Simulation summary

| compound | case | theory | remark | result |
|---|---|---|---|---|
| methylated silica glass (SiCOH) with equal numbers of methyl groups and Si atoms (simulation cell Si₂₂C₂₂O₃₃H₆₆) | reaction Si-CH3 + CH3OH → Si-OCH3 + CH4 of one molecule with one Si-CH3 bond, for a single bond of 1.86 Å chosen as representative, the attacked Si having 2 O and 2 C nearest neighbours and the leaving C having 3 H and 1 Si at 110°, 111° and 112° to the bond, molecule adjacent prior to reaction | r2SCAN+rVV10 | the glass is a bond-switching model | Bader charge on the attacked Si atom 3.04 e; Bader charge on the leaving C atom -0.78 e; Bader charge of the oxygen from the molecule -1.20 e; Bader effective charge of the H atom that undergoes transfer 0.63 e |
| amorphous SiO_x network with stoichiometry x = 1.75 (represented by Si₄₀O₇₀) | reaction Si-O + H2 → Si-H + H-O of one molecule with one Si-O bond, Si–O site (1.63 Å, chosen for a low product energy), transition state: attacked Si bonded to 4 O, leaving O to 2 Si, angle 139° relative to the bond | r2SCAN+rVV10 | the glass is a bond-switching model | Bader charge on the attacked Si atom 3.21 e; Bader charge on the leaving O atom -1.52 e; Bader charge of the molecule's attacking hydrogen -0.53 e; Bader effective charge of the H atom that undergoes transfer 0.48 e |
| normal-density amorphous SiO₂ generated by bond switching | reaction Si-O + HCl → Si-Cl + H-O of one molecule with one Si-O bond, transition state of the reaction at one 1.62 Å bond chosen for a low-energy saddle point, where the Si under attack has 4 O neighbours and the leaving O has 2 Si, its other bond lying at 122° to this one | r2SCAN+rVV10 | the glass is a bond-switching model; the attacked bond doesn't fully break | Bader charge on the attacked Si atom 3.22 e; Bader charge on the leaving O atom -1.55 e; Bader charge of the chlorine from the molecule -0.64 e; Bader effective charge of the H atom that undergoes transfer 0.60 e |
| a-SiCN:H with 21 at.% H (modeled as Si₄₆N₃₂C₂₆H₂₈) | reaction Si-N + HCl → Si-Cl + H-N of one molecule with one Si-N bond, at one 1.71 Å bond picked for a low transition state and as typical, with the attacked Si bonded to 1 H and 3 N, and the leaving N to 1 H and 2 Si at angles of 92° and 131° to the bond, with the molecule beside it, before it reacts | r2SCAN+rVV10 | the glass is a bond-switching model | Bader charge on the attacked Si atom 2.97 e; Bader charge on the leaving N atom -2.01 e; Bader charge of the chlorine from the molecule -0.49 e; Bader effective charge of the H atom that undergoes transfer 0.40 e |